Calculations on gaseous YCp2(SH) (name: bis(cyclopentadienyl)(sulfanyl)yttrium) with ωB97X-D3(BJ) yield an energy of zero-point vibrations of 4.849 eV.
With HSE06 hybrid DFT, we obtain for O interstitial near the amorphous Al$_{2}$O$_{3}$/amorphous InGaZn$_{4}$O$_{7}$ interface (layer: amorphous InGaZn$_{4}$O$_{7}$, distance from interface 1: 5.7 Å, bonded atoms: 1 Ga + 2 Zn (charge +1), 3 Ga (charge -2)) (remark: one site in one model; the glass itself may hold the carrier; includes a wider rearrangement of the stack; the defect moves or rebonds away from this site; not converged with the cell's size; its depth differs with its charge; this method missed its lab check; includes rebonding) a configuration coordinate displacement ΔQ for the 0/-2 transition of 29.2 amu^½ Å.
Calculations on an In atom (bonded to 6 O; 3.85 Å from the defect) at interstitial H (charge -1; as a hydroxyl; nearest metals In at 2.4 Å, In at 2.7 Å, In at 2.7 Å, In at 3.3 Å and In at 3.4 Å) in amorphous In-Zn oxide (In:Zn = 2:1) with LAK on r²SCAN geometries (remark: such values missed their lab check, which had only other elements; a learned potential made the glass; it may ionize in a larger cell; metals trap two of the electrons, and in HSE06 such forms are almost never as stable as charge +1; the sign means little, as η is near 1) yield a C_Q (e²qQ/h) of ¹¹⁵In of -176 MHz.
Calculations on the reaction Ru(dmbd)(CO)3* → Ru(dmbd)(CO)2* + CO* on Ru(0001) precovered with 10.1 H per nm² (1.59 nm² cell, dmbd: 2,3-dimethylbutadiene) with optB88-vdW//rev-vdW-DF2 (remark: the same calculation in rev-vdW-DF2 missed its lab check on clean surfaces' barriers; a ligand is bound by another atom than usual; the search may have missed a lower arrangement of the layer) yield an activation energy from the adsorbed reactant of 0.17 eV.
Calculations on As on Te's site in BiSbTe3 in P2/m (an ordered alloy, on the 2n site with 1 Sb + 2 Bi neighbours at a mean 3.04 Å) with HSE06 + a hydrogenic model with r²SCAN's band mass (remark: an unsure finite-size correction; spin-orbit coupling matters here, and is left out; this method missed its lab check) yield a (0/-) CTL above the VBM of 0.00 eV and a (0/-) CTL below the CBM of 0.63 eV.
Calculations on the (P$_{\mathrm{Si}}$ + Vac$_{\mathrm{C}}$) complex in 3C-silicon carbide (3C polytype, charge 0, spin 1/2, about Cs symmetry, nucleus: C with 4 Si at 1.88 to 1.89 Å, 1.89 Å from the atom with the most spin, mean of 2 alike) with r²SCAN on HSE06 geometries yield a local spin population from Voronoi analysis of 0.024 electrons.
Calculations on a parallel bilayer of CdI$_{2}$-type ZnBr$_{2}$ on SnS$_{2}$, strained to a common lattice, AbC BcA stacked (stacking written from the bottom layer up, anion sites capitalized, lattice mismatch fully accommodated by strain) with r²SCAN+rVV10 (remark: not checked against measurements) yield a valence band edge position E$_{V}$ relative to E$_{vac}$ above the slab (at 0.32 of the path from Γ to M) of -7.094 eV, a projected weight of the highest-energy valence band state on layer 1 from the bottom of 95 %, a projected weight of the highest-energy valence band state on layer 2 from the bottom of 5 %, a vacuum-aligned CBM at M (top-side vacuum reference) of -5.154 eV, a fraction of the CBM state localized on layer 1 from the bottom of 99 % and a fraction of the CBM state localized on layer 2 from the bottom of 1 %.
Calculations on a Ni$_{\mathrm{Zr}}$ center in monoclinic zirconium dioxide (spin magnetic moments of 2 and 1 μB in charge states +2 and +1, respectively, metastable in charge state +2) with HISS (remark: the same atoms are lower as another defect; a lower electronic state was found; the carrier changes its orbital on the way; the host also self-traps holes; from an extrapolated curve; such barriers missed their lab check, and real ones can be far lower) yield a classical h⁺ capture barrier (CCD curve crossing, q$_{initial}$ = +1) of 0.06 eV.
With r2SCAN meta-GGA, we obtain for a Zn atom (bonded to 4 O; 3.85 Å from the defect) at an O vacancy holding one H (charge +1; as H on metal; the missing O was bonded to 1 Ga and 2 Zn; nearest metals Ga at 1.7 Å, Zn at 1.9 Å, Zn at 2.1 Å, Ga at 3.2 Å and Zn at 3.2 Å) in a-GaZnO (Ga:Zn = 1:5) (remark: such values missed their lab check; a learned potential made the glass) a C_Q (e²qQ/h) of ⁶⁷Zn of 25.5 MHz and an asymmetry parameter of the nuclear quadrupole interaction of 0.55.
With optB86b-vdW on r²SCAN geometries, we obtain for vacancy-mediated tantalum diffusion in ruthenium monosilicide in #221 (substitutional on the Si site, paired with a Si vacancy, chemical potentials limited by the elemental phases or spontaneous vacancy formation, competing compounds neglected) (remark: the same calculation in r2SCAN missed its lab check; may not be converged with the cell's size; diffusion in real samples may be far faster) a Q with thermal equilibrium vacancies (Ru-rich limit) of 3.86 eV and a Q with thermal equilibrium vacancies (Si-rich limit) of 4.46 eV.
With r²SCAN-D4/SMD//B3LYP-D4, we obtain for H3O⁺-mediated Al–Sb bond hydrolysis in AlCl2(H2O)–SbH2 (AlSb cluster model) in aqueous solution (3 more H2O in the explicit shell, etchant at 1 mol/L, alternative route, not the lowest found, hydrolysis) (remark: this method missed its lab check; the metal has fewer neighbors than in many solids, so may react far more easily than its film; the metal may hold too few waters; ωB97M-V's barriers on metals are below measured ones) a Gibbs free energy barrier at 25 °C (largest rise from the reactants or any preceding minimum) of 39.2 kJ mol⁻¹.
Calculations on H transfer to the surface, AlH$_{2}$(N(CH$_{3}$)$_{3}$)* → AlH(N(CH$_{3}$)$_{3}$)* + H*, on Al/Ru-terminated RuAl(110) with rev-vdW-DF2 (remark: this method puts whole depositions too far uphill) yield a reaction energy E$_{rxn}$, non-interacting separate adsorbates of -0.05 eV.
With DD-PBE0 on HSE06 geometries, we obtain for the (Ge$_{\mathrm{Al}}$ + Si$_{\mathrm{Al}}$) complex in alpha-aluminum oxide (charge -1, spin 1/2, about C3 symmetry, nucleus: Ge with 3 O at 2.04 Å, part of the defect and with the most spin) (remark: this charge is never the stable one) a nuclear quadrupole coupling constant C$_{Q}$ of ⁷³Ge of 159 MHz and a local spin population from Voronoi analysis of 0.562 electrons.
Calculations on the gas-phase ligand exchange HfH2Cl2 + AlH3 → HfH3Cl + AlH2Cl with ωB97X-D3(BJ) yield a length of the reacting Hf–Cl bond in the first reactant of 2.32 angstrom, a Mayer bond order (MBO) of the reactive Hf–Cl bond in the first reactant of 1.15, a Hf Hirshfeld charge (first reactant) of 0.69 e, an Al–H bond length (reacting bond, second reactant) of 1.59 angstrom, a second-reactant Mayer bond order for the Al–H bond that undergoes reaction of 0.95 and a net atomic charge of Al in the second reactant from Hirshfeld analysis of 0.49 e.
Calculations on an O atom (in C4H13N2O3Si; bonded to H and O; accepting an H bond from O, donating an H bond to O) of the adsorbed product of the step O-SiH(NMe2)2* + O3 → O-SiH(NMe2)(NMeCH2-OOOH)* (earlier: SiH(NMe2)3 binds at O-H and loses NMe2 as HNMe2) on α-cristobalite SiO$_{2}$(101) with 4.9 Q³ silanols/nm² (adsorbed at an areal density of 0.61/nm²) with r²SCAN ΔSCF on r²SCAN+rVV10 geometries (remark: not checked against measurements; the product may have lower forms) yield an initial-state part of the O 1s XPS chemical shift relative to oxygen bonded to one neighboring oxygen in O$_{3}$ vapor of -0.80 eV.
Calculations on an O atom (bonded to 1 Si at 1.62 Å and 2 Hf at 2.08 to 2.48 Å; 2.8 Å from the defect's centre; 0.2 Å into the monoclinic HfO2 from the interface) at an O vacancy (charge 0; 0.6 Å into the amorphous SiO2 from the interface) in a stack of m-phase HfO$_{2}$(001) on an amorphous SiO$_{2}$ layer with PBEsol ΔSCF on HSE06 geometries (remark: atoms' shifts narrowly missed their lab check; one small model of the interface) yield an O 1s core-level shift relative to the same atom in the defect-free structure of -0.06 eV, an O 1s core-level shift in the initial-state approximation, with respect to the same atom in the absence of the defect of -0.01 eV and a ΔE$_{B}$^final(O 1s), screening term only, vs. the same atom without the defect of -0.05 eV.